cubic perovskite SrSiO3 by r²SCAN → r²SCAN energy gap without spin-orbit interaction 3.77 eV
Zr2Au6In (#12) by r²SCAN → unsigned quadrupole coupling constant (QCC) of In 29.4 MHz, frequency of the uppermost In NQR line 4.71 MHz